We ran PET-OMAD-S (machine-learned potential) on a neutral He interstitial in ZrTaMo14 [Cmmm] (32-atom cell, from the pure elements) and found that its formation energy is 4.7 eV. We ran DFT-LDA on the neutral point defect Cr_In in a sheet of Cr1 In1 S3 (20-atom cell, μi = μi(pure element)) (remark: doubtful: it includes the strain energy of another functional's geometry) and found that its formation energy is 0.1 eV. When the neutral point defect Pd_Au (12-fold site) in Au3 La2 Pd2 [C2/m, monoclinic] (28-atom cell, μi = μi(pure element)) is calculated with r2SCAN meta-GGA, the formation energy is 0.1 eV. We ran DFT-LDA on the neutral point defect Ba_Sr in ordered Ba0.5Sr0.25Ca0.25 [F-43m, cubic] (32-atom cell, μi = μi(pure element)) and found that its formation energy is 0.0 eV. When the neutral point defect O_i in Ag1 Au1 O4 Sr2 [C2/m, monoclinic] (24-atom cell, μi = μi(pure element)) is calculated with DFT (PBEsol), the formation energy is 0.7 eV. We ran LAK on the neutral point defect Pd_i in K2 Pd1 S2 [Cmc21, orthorhombic] (30-atom cell, μi = μi(pure element)) (remark: doubtful: it includes the strain energy of another functional's geometry) and found that its formation energy is 1.2 eV. We ran DFT (PBEsol) on the neutral point defect V_Cu in Cu1 Ge2 Ni5 [Pbam, orthorhombic] (32-atom cell, μi = μi(pure element)) and found that its formation energy is 0.9 eV. When the neutral point defect Sn_Mg (8-fold site) in Co1 Mg6 Sn2 [P-62m, hexagonal] (27-atom cell, μi = μi(pure element)) is calculated with DFT (PBEsol) (remark: doubtful: a label or description may not fit the structure that was computed), the formation energy is -0.5 eV. We ran r2SCAN+D3(BJ)-ATM+SOC on the neutral point defect V_Au in Au1 Ca1 F4 [I4/mcm, tetragonal] (24-atom cell, μi = μi(pure element)) and found that its formation energy is 0.1 eV. When the neutral point defect V_Ge (next to 3 Ge and 1 Sn) in ordered Sn0.4Ge0.6 [Cm, monoclinic] (Sn-rich case, periodic cell with 30 atoms) is calculated with DFT (PBEsol) (remark: doubtful: a label or description may not fit the structure that was computed), the formation energy is 1.0 eV. We ran BLYP on the neutral point defect v_Mg (site 3 of 3) in Fe1 Mg6 O8 V1 [P4/mmm, tetragonal] (32-atom cell, μi = μi(pure element)) (remark: doubtful: it includes the strain energy of another functional's geometry) and found that its formation energy is 1.9 eV. When a neutral Be vacancy in RbBeCl3 [Cmc21] (30-atom cell, from the pure elements) is calculated with SevenNet-l3i5 (machine-learned potential), the formation energy is 5.2 eV. When a neutral H interstitial in Ir3Ni7 [C2/m] (30-atom cell, Ir-rich) is calculated with r2SCAN+SOC (remark: doubtful: it includes the strain energy of another functional's geometry), the formation energy is 0.3 eV. When a neutral Pt vacancy (next to 1 Pt and 7 Sn) in Pt3Sn4 [R-3m] (28-atom cell, Sn-rich) is calculated with LAK (remark: doubtful: it includes the strain energy of another functional's geometry), the formation energy is 0.7 eV. When the neutral point defect Mg_Pd in La1 Mg10 Pd2 [P-1, triclinic] (26-atom cell, μi = μi(pure element)) is calculated with GAM (remark: doubtful: it includes the strain energy of another functional's geometry), the formation energy is 0.8 eV. We ran rVV10 on the neutral point defect Ir_Rh in Ba1 Ir1 Rh1 Sn2 [P4/nmm, tetragonal] (30-atom cell, μi = μi(pure element)) (remark: doubtful: it includes the strain energy of another functional's geometry) and found that its formation energy is 0.4 eV. We ran DFT (PBEsol) on the neutral point defect Cu_Mn in Cu1 Ge1 Mn2 [P4/mmm, tetragonal] (32-atom cell, μi = μi(pure element)) and found that its formation energy is 0.1 eV. We ran r2SCAN+SOC on the neutral point defect V_Ca in Bi1 Ca1 Cu1 [P31m, trigonal] (27-atom cell, μi = μi(pure element)) (remark: doubtful: it includes the strain energy of another functional's geometry) and found that its formation energy is 2.2 eV. We ran PET-OMAD-S (machine-learned potential) on a neutral S vacancy in In6Se3S2 [C2/m] (33-atom cell, from the pure elements) and found that its formation energy is 1.4 eV. We ran HSE06 hybrid DFT on a neutral In-on-Mg antisite in Mg3In [P63/mmc] (24-atom cell, In-rich) (remark: doubtful: it includes the strain energy of another functional's geometry) and found that its formation energy is -0.1 eV. When the neutral point defect F_i in Ga5 In1 N5 Sb1 [P3m1, trigonal] (36-atom cell, μi = μi(pure element)) is calculated with HSE06 hybrid DFT (remark: doubtful: it includes the strain energy of another functional's geometry), the formation energy is -3.6 eV. When a neutral As-on-N antisite in In2Al2NAs3 [Amm2] (32-atom cell, from the pure elements) is calculated with PET-MAD-S 1.6 (machine-learned potential), the formation energy is -0.8 eV. When a neutral S interstitial in TiSn3S6Se2 [P-3m1] (36-atom cell, from the pure elements) is calculated with r2SCAN-L (remark: doubtful: it includes the strain energy of another functional's geometry), the formation energy is 1.7 eV. When a neutral Pd vacancy in HfPd2Cu [P4/mmm] (32-atom cell, from the pure elements) is calculated with r2SCAN+SOC (remark: doubtful: it includes the strain energy of another functional's geometry), the formation energy is 2.5 eV. When the neutral point defect Si_Ge (site 2 of 2) in ordered Sn0.25Ge0.125Si0.625 [P3m1, trigonal] (64-atom cell, μi = μi(pure element)) is calculated with AM05 (remark: doubtful: it includes the strain energy of another functional's geometry), the formation energy is 0.0 eV. We ran r2SCAN+SOC on the neutral point defect V_Te (site 2 of 3) in Te8 Ti5 [C2/m, monoclinic] (Te-rich case, periodic cell with 26 atoms) (remark: doubtful: it includes the strain energy of another functional's geometry) and found that its formation energy is 2.8 eV. When the neutral point defect V_Pt (site 3 of 3) in Ba1 Pt3 [C2/m, monoclinic] (Pt-rich case, periodic cell with 36 atoms) is calculated with DFT (PBEsol), the formation energy is 1.7 eV. We ran HSE06+D3(BJ) on a neutral Se vacancy (site 1 of 9) in Hf3Ti2Se9Te [P3m1] (45-atom cell, from the pure elements) (remark: doubtful: it includes the strain energy of another functional's geometry) and found that its formation energy is 4.6 eV. When the neutral point defect Ba_K in Ba1 K2 Mo2 O8 [R-3m, rhombohedral] (26-atom cell, μi = μi(pure element)) is calculated with AM05 (remark: doubtful: it includes the strain energy of another functional's geometry), the formation energy is -0.8 eV. When a neutral O interstitial in Ca2BiTaO6 [R-3] (30-atom cell, from the pure elements) is calculated with LAK (remark: doubtful: it includes the strain energy of another functional's geometry), the formation energy is 0.2 eV. We ran DFT (PBEsol) on the neutral point defect V_N (site 8 of 8) in ordered In0.125Ga0.5Al0.375N [P3m1, trigonal] (48-atom cell, μi = μi(pure element)) and found that its formation energy is 4.9 eV. When the neutral point defect V_Pt in Mg1 Pt2 Zr2 [P4/mbm, tetragonal] (30-atom cell, μi = μi(pure element)) is calculated with vdW-DF2 (remark: doubtful: it includes the strain energy of another functional's geometry), the formation energy is 2.4 eV.